Simulation summary

We ran r²SCAN+SOC on Ga3As2Sb [P31m] and found that its calculated gap between filled and empty levels is 0.041 eV.
When the (010) surface of In2GaP2Sb [Imm2] (12.5 Å film) is calculated with r²SCAN+D3(BJ), the surface energy is 0.86 J/m2.